Simulation summary

PBEsol (partly with r²SCAN force constants) + T-matrix and Boltzmann transport predicts that substitutional lanthanum on the carbon site in 4H-carborundum (4H structure, off-center La_C(h) with charge -1 at 1 × 10²⁰ cm⁻³, phonon scattering by carriers excluded, direction-averaged) (remark: the same calculation in r2SCAN missed its lab check on dopants that give free carriers; from a small supercell, whose images affect the defect strongly) has a κ_L (300 K, defect mass perturbation only) of 140 W m-1 K-1.